Simulation summary

Calculations on tetragonal ThPt<sub>2</sub>B<sub>2</sub>C (I4/mmm, tetragonal) with r²SCAN yield a unscreened plasma energy of free electrons of 4.85 eV, a least unscreened plasma energy over polarisations of 4.52 eV, a lowest plasmon of 13.12 eV, a sunlight absorbed by an opaque piece of 49 %, a daylight through a 10 nm film of 38 % and a width of hyperbolic range of 0.00 eV.
With r²SCAN, we obtain for rhombohedral SrNiCuGe (R3m, rhombohedral) a unscreened plasma energy of free electrons of 4.85 eV, a least unscreened plasma energy over polarisations of 1.38 eV, a lowest plasmon of 12.37 eV, a plasmonic quality −ε1/ε2 at 633 nm of 0.55, a sunlight absorbed by an opaque piece of 43 % and a daylight through a 10 nm film of 50 %.
With r²SCAN, we obtain for cubic Ca<sub>12</sub>MgAg<sub>6</sub> (Im-3, cubic) a unscreened plasma energy of free electrons of 2.93 eV, a lowest plasmon of 4.28 eV, a width of clear window above plasmon of 0.00 eV, a plasmonic quality −ε1/ε2 at 633 nm of 1.4, a sunlight absorbed by an opaque piece of 26 % and a daylight through a 10 nm film of 53 %.
Calculations on rhombohedral Zr<sub>4</sub>O (R-3, rhombohedral) with r²SCAN yield a unscreened plasma energy of free electrons of 1.71 eV, a least unscreened plasma energy over polarisations of 1.58 eV, a lowest plasmon of 9.59 eV, a sunlight absorbed by an opaque piece of 42 %, a daylight through a 10 nm film of 20 % and a width of hyperbolic range of 0.00 eV.
Calculations on orthorhombic NdAuAl (Pnma, orthorhombic) with r²SCAN yield a unscreened plasma energy of free electrons of 3.21 eV, a least unscreened plasma energy over polarisations of 2.83 eV, a lowest plasmon of 13.07 eV, a plasmonic quality −ε1/ε2 at 633 nm of 0.20, a sunlight absorbed by an opaque piece of 43 % and a daylight through a 10 nm film of 33 %.
With r²SCAN, we obtain for tetragonal Ti<sub>2</sub>Mo (I4/mmm, tetragonal) a unscreened plasma energy of free electrons of 4.63 eV, a least unscreened plasma energy over polarisations of 3.50 eV, a lowest plasmon of 10.67 eV, a sunlight absorbed by an opaque piece of 40 %, a daylight through a 10 nm film of 18 % and a width of hyperbolic range of 0.00 eV.
Calculations on tetragonal BaCu<sub>2</sub>Sb<sub>3</sub> (I4/mmm, tetragonal) with r2SCAN+rVV10 yield a unscreened plasma energy of free electrons of 5.39 eV, a least unscreened plasma energy over polarisations of 1.00 eV, a lowest plasmon of 12.70 eV, a plasmonic quality −ε1/ε2 at 633 nm of 0.13, a sunlight absorbed by an opaque piece of 39 % and a daylight through a 10 nm film of 30 %.
With r²SCAN, we obtain for orthorhombic Y<sub>2</sub>IrP (Amm2, orthorhombic) a unscreened plasma energy of free electrons of 2.57 eV, a least unscreened plasma energy over polarisations of 1.25 eV, a lowest plasmon of 15.15 eV, a sunlight absorbed by an opaque piece of 50 %, a daylight through a 10 nm film of 22 % and a width of hyperbolic range of 0.02 eV.
Calculations on NbNiGe (Pnma) with r²SCAN yield a unscreened plasma energy of free electrons of 2.68 eV, a least unscreened plasma energy over polarisations of 2.24 eV, a lowest plasmon of 20.49 eV, a sunlight absorbed by an opaque piece of 46 %, a daylight through a 10 nm film of 20 % and a width of hyperbolic range of 0.00 eV.
With r²SCAN, we obtain for HfAu8Zn2 (C2/m) a unscreened plasma energy of free electrons of 4.52 eV, a least unscreened plasma energy over polarisations of 3.93 eV, a plasmonic quality −ε1/ε2 at 633 nm of 0.41, a sunlight absorbed by an opaque piece of 35 %, a daylight through a 10 nm film of 19 % and a width of hyperbolic range of 0.00 eV.
With r²SCAN, we obtain for rhombohedral YHfZn<sub>17</sub> (R3m, rhombohedral) a unscreened plasma energy of free electrons of 4.09 eV, a least unscreened plasma energy over polarisations of 4.02 eV, a lowest plasmon of 12.88 eV, a sunlight absorbed by an opaque piece of 37 %, a daylight through a 10 nm film of 14 % and a width of hyperbolic range of 0.00 eV.
Calculations on rhombohedral Zr<sub>3</sub>N<sub>2</sub> (R-3m, rhombohedral) with r²SCAN yield a unscreened plasma energy of free electrons of 2.86 eV, a least unscreened plasma energy over polarisations of 2.53 eV, a lowest plasmon of 15.45 eV, a plasmonic quality −ε1/ε2 at 633 nm of 0.25, a sunlight absorbed by an opaque piece of 43 % and a daylight through a 10 nm film of 33 %.
Calculations on Pd9SnBi2 (P4/mmm) with r²SCAN yield a unscreened plasma energy of free electrons of 3.64 eV, a least unscreened plasma energy over polarisations of 3.17 eV, a lowest plasmon of 20.52 eV, a plasmonic quality −ε1/ε2 at 633 nm of 0.25, a sunlight absorbed by an opaque piece of 38 % and a daylight through a 10 nm film of 15 %.
With r²SCAN, we obtain for monoclinic ZrNbNiSi<sub>2</sub> (C2/m, monoclinic) a unscreened plasma energy of free electrons of 3.13 eV, a least unscreened plasma energy over polarisations of 3.04 eV, a lowest plasmon of 19.15 eV, a sunlight absorbed by an opaque piece of 47 %, a daylight through a 10 nm film of 25 % and a width of hyperbolic range of 0.00 eV.
Calculations on hexagonal Sc<sub>5</sub>MgZn<sub>3</sub> (P6<sub>3</sub>/mcm, hexagonal) with r²SCAN yield a unscreened plasma energy of free electrons of 2.31 eV, a least unscreened plasma energy over polarisations of 2.14 eV, a lowest plasmon of 13.36 eV, a sunlight absorbed by an opaque piece of 45 %, a daylight through a 10 nm film of 35 % and a width of hyperbolic range of 0.00 eV.
With r²SCAN, we obtain for monoclinic La<sub>3</sub>Ga<sub>2</sub>Ge<sub>4</sub> (C2/m, monoclinic) a unscreened plasma energy of free electrons of 3.66 eV, a least unscreened plasma energy over polarisations of 2.88 eV, a lowest plasmon of 13.27 eV, a sunlight absorbed by an opaque piece of 46 %, a daylight through a 10 nm film of 27 % and a width of hyperbolic range of 0.00 eV.